Computed values

DFT-PBEsol run on MgNi6Ge6 (P6/mmm), r2SCAN-optimized geometry finished: ⟨vF⟩ = 4.11 ×10⁵ m/s